r²SCAN predicts that vanadium replacing Pt (site 2 of 2) in FePt3 (P4/mmm) (on 1 of 24 sublattice sites) (remark: doubtful: it includes the strain energy of another functional's geometry) has a substitution energy of -1.08 eV. r²SCAN gives Sb substituting for Pb (site 1 of 4) in Pb4S3Te (Pm) (1 in 16) (remark: doubtful: it includes the strain energy of another functional's geometry) a substitution energy of 1.50 eV. HSE gives C substituting for N (site 1 of 4) in Sn3Ge2SiN8 (R3m) (1 in 32) (remark: doubtful: it includes the strain energy of another functional's geometry) a substitution energy of 3.82 eV. GGA-PBEsol predicts that Mo substituting for Nb in NbFe4Rh (F-43m) (1 in 4) (remark: doubtful) has a substitution energy of 0.57 eV. HSE predicts that Mo replacing Sc (MoSc) (site 2 of 2) in Sc6PTe3Se2 (C2/m) (on 1 of 18 sublattice sites) has a substitution energy of 3.47 eV. HSE gives S replacing O (SO) (site 1 of 4) in Zn2SiO4-V (Imma) (on 1 of 16 sublattice sites) a substitution energy of 4.38 eV. GGA-PBEsol gives Pb replacing Si (PbSi) (3-fold site) in Sc2FeSi2 (C2/m) (on 1 of 12 sublattice sites) a substitution energy of 2.81 eV. WC predicts that Bi replacing Nb (BiNb) in NbS (P-3m1) (on 1 of 18 sublattice sites) (remark: doubtful: it includes the strain energy of another functional's geometry) has a substitution energy of 4.63 eV. PET-MAD-S 1.6 (machine-learned potential) gives Pb replacing Nb (Pb_Nb) (site 2 of 2) in Ta2Nb3VN6 (P-6m2) (on 1 of 12 sublattice sites) a substitution energy of 6.58 eV. PET-OMAD-S (machine-learned potential) gives Al replacing Zn (AlZn) (site 1 of 3) in MgLa2Zn4Si3 (C222) (on 1 of 12 sublattice sites) a substitution energy of 0.19 eV. HSE predicts that Sc substituting for Ti in a sheet of HfZrTi2S8 (1 in 6) (remark: doubtful: it includes the strain energy of another functional's geometry) has a substitution energy of 0.03 eV. vdW-DF3-opt1 gives As replacing Te (AsTe) (site 2 of 3) in SnSiTe3 (P-1) (on 1 of 18 sublattice sites) (remark: doubtful: it includes the strain energy of another functional's geometry) a substitution energy of 0.88 eV. SCAN gives Ga substituting for C in CSiO4 (P21) (1 in 4) (remark: doubtful: it includes the strain energy of another functional's geometry) a substitution energy of -1.33 eV. r²SCAN gives N substituting for B (site 1 of 3) in YB4 (P4/mbm) (1 in 32) a substitution energy of 2.70 eV. r²SCAN predicts that S replacing N (SN) in LaHfNO2 (I212121) (on 1 of 6 sublattice sites) (remark: doubtful) has a substitution energy of 1.71 eV. HSE gives As replacing Se (AsSe) in ordered ZnS0.75Se0.25 (P63mc) (on 1 of 6 sublattice sites) (remark: doubtful: it includes the strain energy of another functional's geometry) a substitution energy of 2.41 eV. GGA-PBEsol gives Br substituting for Cl in Tl2TiFCl4 (P4/mmm) (1 in 16) a substitution energy of 0.32 eV. vdW-DF2 gives Ta replacing Ti (TaTi) (site 1 of 2) in TiCo3 (C2/m) (on 1 of 9 sublattice sites) (remark: doubtful: it includes the strain energy of another functional's geometry) a substitution energy of 0.18 eV. PET-OMat-S (machine-learned potential) predicts that Sc replacing Ti (ScTi) in ordered Zr0.2Ti0.8 (C2/m) (on 1 of 24 sublattice sites) has a substitution energy of 0.19 eV. HSE gives S substituting for F in Rb2CaZnF6 (Fm-3m) (1 in 24) (remark: doubtful: it includes the strain energy of another functional's geometry) a substitution energy of 6.02 eV. r2SCAN+rVV10 predicts that Sn replacing Pt (SnPt) in fct CoPt (on 1 of 16 sublattice sites) has a substitution energy of 0.46 eV. HSE predicts that Ta replacing Cu (TaCu) (site 1 of 2) in famatinite Cu3SbS4 (on 1 of 12 sublattice sites) (remark: doubtful: it includes the strain energy of another functional's geometry) has a substitution energy of -0.25 eV. PET-OMat-S (machine-learned potential) predicts that Ca substituting for Sr in SrPtCu4 (P-6m2) (1 in 6) has a substitution energy of -0.30 eV. GAM gives As replacing Si (AsSi) (next to 3 Ge and 1 Si) in Sn3Ge2Si2 (P1) (on 1 of 8 sublattice sites) (remark: doubtful) a substitution energy of 0.06 eV.